insertion reaction MoOCl4 + SiH2 → MoO(SiH2Cl)Cl3 in the gas phase by ωB97X-D3(BJ) (remark: a species has a lower, rearranged form) -> reaction entropy at 298 K and 1 bar -150.1 J/(mol K), zero-point contribution to the reaction enthalpy 18.0 kJ/mol